First-principles data

Formula	Case	Theory	Remark	Result
amorphous Ga-Zn oxide (Ga:Zn = 5:1)	O atom (neighbours Ga at 1.82 Å (which has 4 O), Zn at 1.95 Å (4 O), Zn at 2.01 Å (4 O)), defect-free, quenched sample 1, 1 eV broadening, energy scale calibrated to ZnO's measured peak	LAK with a full core hole on r2SCAN geometries	not checked against measurements; a learned potential made the glass	peak absorption cross section at the oxygen K edge (1st peak out of 2) 1.04 Mb; σ_abs at O K-edge peak 2 of 2 0.65 Mb
a-HfO2 (6.7 OH/nm²)	C atom (bonded to H and 2 C; one of 5 alike) of intact adsorbed aniline, adsorption density 0.84 nm⁻²	r2SCAN ΔSCF on r2SCAN+rVV10 geometries	not checked against measurements; one small patch, and a learned potential made the glass	C 1s core-level shift (CLS) vs. C bonded to H and 2 C in gas-phase aniline, averaged over 5 such atoms -0.45 eV; initial-state part of the C 1s shift (relative to C bonded to H and 2 C in gaseous aniline, a mean over 5 such atoms) 0.64 eV; final-state (screening) part of the C 1s shift (relative to C bonded to H and 2 C in gaseous aniline, a mean over 5 such atoms) -1.09 eV
reaction Ru(EtCp)2* + O* → Ru(cyclo[C(CH2CH3)CCHCHCH])(EtCp)* + OH* on Ru(10-15) precovered with 5.9 O per nm²	simulation cell of 1.69 nm² in the surface plane	harmonic transition-state theory on rev-vdW-DF2	this method missed its lab check on clean surfaces' barriers; the layer rearranges into a higher form than its reference, and a lower one may exist; an adsorbate's ring lies on the surface, and has nearly left its metal; an adsorbed state may be short-lived; the search may have missed a lower arrangement of the layer; may be too fast, as any rise to the separated fragments isn't counted	200 °C forward rate constant per site at unit coverages, log10(k/s⁻¹) -2.4; 300 °C forward rate constant per site at unit coverages, log10(k/s⁻¹) 0.2; 400 °C forward rate constant per site at unit coverages, log10(k/s⁻¹) 2.1
hydroxylated (0001) surface of α-Al2O3 with a bridging OH density of 15.3 nm⁻²	surface O atom (bonded to H and 2 Al, and to In of the adsorbate; donating 2 H bonds to O; 0.2 Å above the adsorbate-free surface's top heavy atom) beside intact adsorbed In(acac)3, adsorption density 0.73 nm⁻²	r2SCAN on r2SCAN+rVV10 geometries	-	ground-state q_Bader(O) -1.45 e; Bader atomic charge q(O) in the core-hole final state, hole charge counted -1.09 e